zincblende FeN (#216) by vdW-DF-cx (remark: doubtful) → calculated band gap 0.00 eV
InAl2Ga3N6 (P1) by PET-MAD-S 1.6+D3(BJ) (machine-learned potential) → longitudinal speed of sound in a polycrystal 7.740 km/s, transverse speed of sound in a polycrystal 4.374 km/s, elastic Debye temperature 640.7 K
rhombohedral ordered Mg0.125Zn0.125Hg0.75Se0.125S0.125Te0.75 (#160) by MACE-MPA-0 (machine-learned potential) → elastic constant C44 12.66 GPa, highest zone-centre vibration of the computed cell 256.8 cm⁻¹, energy of mixing from Zn2Hg6SeSTe6 and Mg2Hg6SeSTe6 in the R3m structure 4.491 meV/atom, Poisson's ratio (Hill average) 0.326, longitudinal speed of sound in a polycrystal 2.904 km/s, transverse speed of sound in a polycrystal 1.476 km/s
hexagonal TaTe2 (#194) by DFT-PBE → density of states within about 0.2 eV of the Fermi level 0.749 states/eV per atom
orthorhombic ordered ZnS0.75Se0.25 (#38), neutral zinc vacancy (VZn) (next to 2 S and 2 Se), 48-atom cell, from the pure elements by PET-OMat-S (machine-learned potential) → formation energy 3.05 eV
Cu3Au-type MnPt3(1 1 1), 6.7 Å film by DFT (LDA) → work function 5.67 eV
ordered Zr0.75Ti0.25Se2, two-dimensional (2D) nanosheet by DFT-PBEsol (remark: doubtful: the cell and its end members may not have kept one structure) → energy of mixing from TiSe2 and ZrSe2 as such sheets 15.51 meV/atom
Al3InSbAs3 (R3m) by DFT-PBE → calculated band gap 0.56 eV